First-principles data

HISS predicts that the (0 1 0) surface of Au$_6$Ag$_2$Ge (Cmmm, orthorhombic) (21.1 Å thick film) has a near-Fermi-level density of states (DOS, window half-width ≈ 0.2 eV) of 0.257 states/eV per atom.
N12 gives Sc$_3$HfC$_2$Sb$_2$ (P3m1, trigonal) a near-Fermi-level density of states (DOS, window half-width ≈ 0.2 eV) of 0.470 states/eV per atom.
DFT (LDA) predicts that the (1 1 0) surface of Sc$_2$NO (C2/c, monoclinic) (9.5 Å thick film) has a near-Fermi-level density of states (DOS, window half-width ≈ 0.2 eV) of 0.388 states/eV per atom.
DFT (LDA) predicts that Zn substituting for Ag in K2AgSb (Cmcm) (1 in 8) (remark: doubtful: it includes the strain energy of another functional's geometry) has a substitution energy of 0.7 eV.
DFT-HSE06 predicts that a neutral vacant phosphorus site (site 1 of 4) in InAl$_6$P$_4$As$_3$ (R3m, rhombohedral) (42-atom supercell, referenced to the pure elements) (remark: doubtful: it includes the strain energy of another functional's geometry) has a defect formation energy of 4.6 eV.
DFT-HSE06 predicts that a neutral Se-on-S antisite in Y2SSeH2 (P-3m1) (54-atom cell) has an average outward movement of the atoms coordinating the defect site of 0.025 Å and a maximum host-atom displacement of 0.039 Å.
DFT-PBEsol gives the (1 0 0) surface of Zr$_2$Co$_2$Sn (Cmmm, orthorhombic) (7.7 Å thick film) a γ$_{surf}$ of 1.9 J/m².
DFT-PBEsol predicts that a neutral Ge-on-Ni antisite (11-fold site) in HfNi3Ge2 (P63/mmc) (36-atom cell) has a near-Fermi-level density of states (DOS, window half-width ≈ 0.4 eV) of 0.508 states/eV per atom.